First-principles data

- CaTaN2 (R-3m): r2SCAN theoretical bandgap 0.00 eV
- CsPbSb (Imm2): r2SCAN+rVV10 theoretical bandgap 0.63 eV